Simulation summary

Formula  Space group  Case  Functional  Computed band gap [eV]
Ge0.381Ti0.619O2  P4_2/mnm  randomly mixed alloy  HSE06  3.26